Simulation summary

1. (101)-oriented CoMn2Ge surface (space group No. 119): r²SCAN specific surface energy 1.80 J/m^2
2. Sn5ZnSr (space group No. 9): r²SCAN volume 32.2 Å³ per atom
3. ReMo7V4N16 (space group No. 25): PBEsol volume 9.9 Å³ per atom
4. Ga2RhFe (space group No. 225): PBEsol volume 12.5 Å³ per atom
5. ZrNb3Fe8 (space group P-4m2): r²SCAN magnetization M 1.40 Bohr magnetons per atom
6. Sr2Ge2Si (space group No. 63): r²SCAN heat of formation -0.56 eV atom⁻¹
7. Li7CdMn6S7Br7 (space group P3): r2SCAN+U+rVV10 maximum local moment m_max 4.30 μ_B, magnetization 0.00 T, E(lowest non-FM order) − E(FM) -59 meV per magnetic atom
8. Fe3NiGe4 (space group R3), (11-23) surface: r²SCAN specific surface energy 1.17 J/m^2
9. AgGaS2 (silver thiogallate) (space group No. 156), (11-21) slab: r²SCAN specific surface energy 0.30 J/m^2
10. GaTh2As (space group No. 141): r2SCAN+rVV10 heat of formation -1.02 eV atom⁻¹
11. Y6CN2 (space group No. 12): r2SCAN+rVV10 magnetization M 0.00 Bohr magnetons per atom
12. Ge3WN4 (space group No. 15): r²SCAN volume 13.0 Å³ per atom
13. (11-20)-oriented MnRb4Cl6 surface (space group No. 167): r2SCAN+U+rVV10 specific surface energy 0.25 J/m^2
14. Al5Mn8V11 (space group No. 12): r²SCAN modulus of rigidity 81 GPa, Young's modulus 193 GPa
15. Y2CoTi2N5 (space group Cm): r²SCAN heat of formation -1.54 eV atom⁻¹
16. (10-1)-oriented HgNaKGe surface (space group No. 11): r2SCAN+rVV10 specific surface energy 0.38 J/m^2